Simulation summary

ordered TiNiGe0.5Si1.5 (No. 6), +2% [100] uniaxial strain, lateral dimensions fixed by PBE => density of states within about 0.2 eV of the Fermi level 0.634 states/eV per atom, energy relative to the unstrained cell 4.004 meV/atom, uniaxial stress, positive in tension 4.643 GPa